First-principles data

Calculations on Sc4Ni2Cu3 [P-3m1] with r2SCAN meta-GGA yield an elastic constant (C11) of 165 GPa, an elastic constant (C12) of 88.1 GPa, an elastic constant (C13) of 66.8 GPa, an elastic constant (C33) of 131 GPa, an elastic constant (C44) of 19.0 GPa and an elastic constant (C14) of 2.1 GPa. Calculations on Ca₃WO₆ (tricalcium tungstate) [R3̄] with r2SCAN meta-GGA yield an elastic constant (C15) of 8.8 GPa. With r2SCAN meta-GGA, we obtain for InPt₄P [P4/mmm] an elastic constant (C11) of 249 GPa, an elastic constant (C12) of 211 GPa, an elastic constant (C13) of 120 GPa, an elastic constant (C33) of 240 GPa, an elastic constant (C44) of 34.0 GPa and an elastic constant (C66) of 149 GPa. With r2SCAN meta-GGA, we obtain for BiPt₇Sb₂ [I4/mmm] an elastic constant (C11) of 217 GPa, an elastic constant (C12) of 175 GPa, an elastic constant (C13) of 138 GPa, an elastic constant (C33) of 220 GPa, an elastic constant (C44) of 12.5 GPa and an elastic constant (C66) of 112 GPa. Calculations on Pt2Cu2ZnGa2 [C2/m] with r2SCAN meta-GGA yield an elastic constant (C44) of 51.2 GPa, an elastic constant (C55) of 49.0 GPa, an elastic constant (C66) of 77.2 GPa, an elastic constant (C15) of -23.4 GPa, an elastic constant (C25) of 19.0 GPa and an elastic constant (C35) of 2.6 GPa. With r2SCAN meta-GGA, we obtain for GaCu₂CoSc₄ [R3̄m] an elastic constant (C11) of 161 GPa, an elastic constant (C12) of 67.6 GPa, an elastic constant (C13) of 46.7 GPa, an elastic constant (C33) of 165 GPa, an elastic constant (C44) of 48.0 GPa and an elastic constant (C14) of -14.6 GPa. With r²SCAN+U, we obtain for Fe₂LaSr₂O₇ [I4/mmm] an elastic constant (C11) of 254 GPa, an elastic constant (C12) of 90.3 GPa, an elastic constant (C13) of 104 GPa, an elastic constant (C33) of 254 GPa, an elastic constant (C44) of 81.7 GPa and an elastic constant (C66) of 90.8 GPa. With r2SCAN meta-GGA, we obtain for Ga₃Ca₇N₂ [Cmmm] an elastic constant (C11) of 106 GPa, an elastic constant (C12) of 26.1 GPa, an elastic constant (C13) of 30.6 GPa, an elastic constant (C22) of 72.0 GPa, an elastic constant (C23) of 30.8 GPa and an elastic constant (C33) of 94.5 GPa. With r²SCAN+rVV10, we obtain for PdB2S4O16 [P-1] an elastic constant (C44) of 54.8 GPa, an elastic constant (C55) of 18.3 GPa, an elastic constant (C66) of 8.1 GPa, an elastic constant (C14) of -4.0 GPa, an elastic constant (C15) of -3.6 GPa and an elastic constant (C16) of -2.8 GPa. With r²SCAN+rVV10, we obtain for GdAsTe [Pnma] an elastic constant (C11) of 123 GPa, an elastic constant (C12) of 53.6 GPa, an elastic constant (C13) of 38.1 GPa, an elastic constant (C22) of 130 GPa, an elastic constant (C23) of 36.3 GPa and an elastic constant (C33) of 122 GPa. Calculations on TaBiCaO₆ [P3̄1c] with r2SCAN meta-GGA yield an elastic constant (C11) of 220 GPa, an elastic constant (C12) of 119 GPa, an elastic constant (C13) of 55.1 GPa, an elastic constant (C33) of 97.6 GPa, an elastic constant (C44) of 41.5 GPa and an elastic constant (C15) of 9.8 GPa. With r2SCAN meta-GGA, we obtain for Mg₁₅Sb [P6̄m2] an elastic constant (C11) of 70.4 GPa, an elastic constant (C12) of 31.7 GPa, an elastic constant (C13) of 22.5 GPa, an elastic constant (C33) of 78.8 GPa and an elastic constant (C44) of 17.0 GPa. Calculations on Sc2ZrNiAg2Al3 [Amm2] with r2SCAN meta-GGA yield an elastic constant (C44) of 41.8 GPa, an elastic constant (C55) of 76.0 GPa and an elastic constant (C66) of 76.7 GPa. With r²SCAN+U, we obtain for ScNiZnO₄ [C2/c] an elastic constant (C46) of 0.9 GPa. With r2SCAN meta-GGA, we obtain for AlLiB₂O₅ [C2/c] an elastic constant (C46) of 2.3 GPa. With r2SCAN meta-GGA, we obtain for In₃AgY [I4mm] an elastic constant (C11) of 97.4 GPa, an elastic constant (C12) of 58.3 GPa, an elastic constant (C13) of 45.7 GPa, an elastic constant (C33) of 131 GPa, an elastic constant (C44) of 26.9 GPa and an elastic constant (C66) of 32.4 GPa. Calculations on Fe₆NbGe₆ [P6/mmm] with r2SCAN meta-GGA yield an elastic constant (C11) of 286 GPa, an elastic constant (C12) of 88.0 GPa, an elastic constant (C13) of 70.3 GPa, an elastic constant (C33) of 306 GPa and an elastic constant (C44) of 74.8 GPa. Calculations on IrNaCs₃O₆ [R3̄c] with r2SCAN meta-GGA yield an elastic constant (C11) of 61.8 GPa, an elastic constant (C12) of 32.7 GPa, an elastic constant (C13) of 18.1 GPa, an elastic constant (C33) of 77.2 GPa, an elastic constant (C44) of 15.3 GPa and an elastic constant (C14) of -2.1 GPa. With r²SCAN+U, we obtain for Fe₆O₅F₇ [P1] an elastic constant (C44) of 56.0 GPa, an elastic constant (C55) of 78.6 GPa, an elastic constant (C66) of 93.9 GPa, an elastic constant (C14) of 10.1 GPa, an elastic constant (C15) of -11.1 GPa and an elastic constant (C16) of -10.8 GPa. With r2SCAN meta-GGA, we obtain for Na2ZnGeO4 [Pc] an elastic constant (C46) of -0.9 GPa. With r²SCAN+rVV10, we obtain for AlY₄TeSe₂ [P2/m] an elastic constant (C46) of 26.0 GPa. Calculations on Ti2Rh9Cu [P4/mmm] with r2SCAN meta-GGA yield an elastic constant (C11) of 355 GPa, an elastic constant (C12) of 196 GPa, an elastic constant (C13) of 193 GPa, an elastic constant (C33) of 362 GPa, an elastic constant (C44) of 159 GPa and an elastic constant (C66) of 170 GPa. Calculations on Sc₆CuSe₃S₂ [C2/m] with r2SCAN meta-GGA yield an elastic constant (C11) of 156 GPa, an elastic constant (C12) of 44.5 GPa, an elastic constant (C13) of 55.3 GPa, an elastic constant (C22) of 157 GPa, an elastic constant (C23) of 56.9 GPa and an elastic constant (C33) of 142 GPa. With r2SCAN meta-GGA, we obtain for MgRb₂H₄ [Pnma] an elastic constant (C44) of 2.7 GPa, an elastic constant (C55) of 9.5 GPa and an elastic constant (C66) of 9.0 GPa. With r2SCAN meta-GGA, we obtain for Zn₂Ag₁₀Sr [Fmmm] an elastic constant (C11) of 133 GPa, an elastic constant (C12) of 62.7 GPa, an elastic constant (C13) of 59.0 GPa, an elastic constant (C22) of 116 GPa, an elastic constant (C23) of 78.9 GPa and an elastic constant (C33) of 105 GPa. With r²SCAN+rVV10, we obtain for BaK₆Br₈ [Fm3̄m] an elastic constant (C11) of 33.0 GPa, an elastic constant (C12) of 4.1 GPa and an elastic constant (C44) of 4.7 GPa. With r2SCAN meta-GGA, we obtain for Zn₁₁Y₃ [Immm] an elastic constant (C11) of 164 GPa, an elastic constant (C12) of 76.9 GPa, an elastic constant (C13) of 24.8 GPa, an elastic constant (C22) of 99.4 GPa, an elastic constant (C23) of 71.7 GPa and an elastic constant (C33) of 154 GPa. Calculations on ScHfTaO6 [P42nm] with r2SCAN meta-GGA yield an elastic constant (C11) of 279 GPa, an elastic constant (C12) of 192 GPa, an elastic constant (C13) of 146 GPa, an elastic constant (C33) of 469 GPa, an elastic constant (C44) of 103 GPa and an elastic constant (C66) of 211 GPa. With r2SCAN meta-GGA, we obtain for Al₂CoZr₃C [Fd3̄m] an elastic constant (C11) of 297 GPa, an elastic constant (C12) of 92.0 GPa and an elastic constant (C44) of 107 GPa. Calculations on Sn₁₃Co₂ [P1̄] with r2SCAN meta-GGA yield an elastic constant (C24) of 0.3 GPa, an elastic constant (C25) of 9.2 GPa, an elastic constant (C26) of -1.5 GPa, an elastic constant (C34) of -5.2 GPa, an elastic constant (C35) of 10.3 GPa and an elastic constant (C36) of 5.5 GPa. Calculations on TlNd₂ [P6₃/mmc] with r2SCAN meta-GGA yield an elastic constant (C11) of 78.9 GPa, an elastic constant (C12) of 54.2 GPa, an elastic constant (C13) of 24.5 GPa, an elastic constant (C33) of 86.7 GPa and an elastic constant (C44) of 27.8 GPa. Calculations on Ba2Ni3F10 [C2/m] with r²SCAN+U yield an elastic constant (C46) of 2.9 GPa.